Calculated properties

cubic IrKCs2Br6 (space group Fm-3m, cubic) was studied in PET-OMAD-S (machine-learned potential), where its polycrystalline longitudinal sound velocity equals 2.464 km s⁻¹, its S-wave velocity of the polycrystalline material equals 1.285 km s⁻¹ and its θD from the mean sound velocity equals 132.1 K.

Within PBEsol, Ta2VCN2 (space group Pm) is found to have a polycrystalline longitudinal sound velocity of 6.573 km s⁻¹, a S-wave velocity of the polycrystalline material of 3.694 km s⁻¹ and a θD from the mean sound velocity of 555.5 K.

Within PET-OMat-S (machine-learned potential), cubic CuRhAs (space group F-43m, cubic) is found to have a polycrystalline longitudinal sound velocity of 4.194 km s⁻¹, a S-wave velocity of the polycrystalline material of 1.243 km s⁻¹ and a θD from the mean sound velocity of 168.8 K.

Within MACE-MPA-0 (machine-learned potential), MgZr3As (space group Pm-3m) is found to have a polycrystalline longitudinal sound velocity of 4.980 km s⁻¹, a S-wave velocity of the polycrystalline material of 2.484 km s⁻¹ and a θD from the mean sound velocity of 281.5 K.

Within HSE06, orthorhombic V4NbGe (space group Cmmm, orthorhombic) is found to have a polycrystalline longitudinal sound velocity of 6.158 km s⁻¹, a S-wave velocity of the polycrystalline material of 2.791 km s⁻¹ and a θD from the mean sound velocity of 388.0 K.

AgSnBi (space group F-43m) was studied in PET-OMat-S (machine-learned potential), where its polycrystalline longitudinal sound velocity equals 2.724 km s⁻¹, its S-wave velocity of the polycrystalline material equals 0.807 km s⁻¹ and its θD from the mean sound velocity equals 90.12 K.

Within PBEsol, MnAu5 (space group Cmmm) is found to have a polycrystalline longitudinal sound velocity of 3.424 km s⁻¹, a S-wave velocity of the polycrystalline material of 1.327 km s⁻¹ and a θD from the mean sound velocity of 175.7 K.

monoclinic Al2GaIn3P4As2 (space group Cm, monoclinic) was studied in SevenNet-l3i5+D3(BJ) (machine-learned potential), where its polycrystalline longitudinal sound velocity equals 5.016 km s⁻¹, its S-wave velocity of the polycrystalline material equals 2.765 km s⁻¹ and its θD from the mean sound velocity equals 319.9 K.

monoclinic TaNbC (space group P2_1/m, monoclinic) was studied in PBEsol, where its polycrystalline longitudinal sound velocity equals 6.035 km s⁻¹, its S-wave velocity of the polycrystalline material equals 3.296 km s⁻¹ and its θD from the mean sound velocity equals 457.2 K.

Within MACE-MPA-0 (machine-learned potential), cubic Ta2NaKO6 (space group Fm-3m, cubic) is found to have a polycrystalline longitudinal sound velocity of 6.968 km s⁻¹, a S-wave velocity of the polycrystalline material of 4.022 km s⁻¹ and a θD from the mean sound velocity of 567.3 K.

C15 Cr2Zr was studied in PET-OMAD-S (machine-learned potential), where its polycrystalline longitudinal sound velocity equals 5.288 km s⁻¹, its S-wave velocity of the polycrystalline material equals 2.016 km s⁻¹ and its θD from the mean sound velocity equals 278.6 K.

monoclinic Lu3LaN2Se2F2 (space group Cm, monoclinic) was studied in PBEsol, where its polycrystalline longitudinal sound velocity equals 3.873 km s⁻¹, its S-wave velocity of the polycrystalline material equals 2.128 km s⁻¹ and its θD from the mean sound velocity equals 267.2 K.

monoclinic ScY3Ge4 (space group Cm, monoclinic) was studied in PBEsol, where its polycrystalline longitudinal sound velocity equals 5.357 km s⁻¹, its S-wave velocity of the polycrystalline material equals 3.188 km s⁻¹ and its θD from the mean sound velocity equals 379.5 K.

Within MACE-MPA-0 (machine-learned potential), cubic Au4AgZr (space group F-43m, cubic) is found to have a polycrystalline longitudinal sound velocity of 3.531 km s⁻¹, a S-wave velocity of the polycrystalline material of 1.553 km s⁻¹ and a θD from the mean sound velocity of 195.2 K.

tetragonal GaAlIn4Sc6 (space group I4/mmm, tetragonal) was studied in PBEsol, where its polycrystalline longitudinal sound velocity equals 4.946 km s⁻¹, its S-wave velocity of the polycrystalline material equals 2.851 km s⁻¹ and its θD from the mean sound velocity equals 344.3 K.

cubic Ge3As4 (space group Fd-3m, cubic) was studied in PET-OMat-S (machine-learned potential), where its polycrystalline longitudinal sound velocity equals 3.692 km s⁻¹, its S-wave velocity of the polycrystalline material equals 1.533 km s⁻¹ and its θD from the mean sound velocity equals 181.3 K.